First-principles data

1. cubic antiperovskite SnSr₃O: r2SCAN+D3(BJ) volume 26.8 Å³/atom
2. Ge₂SiC (P-4m2), +2.25% uniaxial strain parallel to [110]: PET-OMat-S (machine-learned potential) volume 17.0 Å³/atom
3. InHgPSe (R3m): HSEsol volume 26.5 Å³/atom
4. CuSrGe₃ (I4mm): PBEsol volume 19.5 Å³/atom
5. GeC (R-3m), biaxial ε∥ = +1.5%, (10-10) plane: WC volume 12.7 Å³/atom
6. La₂AsTe (R-3m): PBEsol volume 30.5 Å³/atom
7. Al₃GaAs₄ (Pm): LDA volume 22.3 Å³/atom
8. Sn₃C₃Si₂ (P3m1): SCAN+rVV10 volume 16.7 Å³/atom